DFT results

HgCdSe2 (space group P-4m2, No. 115), -3% biaxial strain in the (001) plane
functional: Stillinger-Weber (force field)
lowest Γ-point phonon frequency excluding acoustic modes (imaginary reported as negative): 82.45 1/cm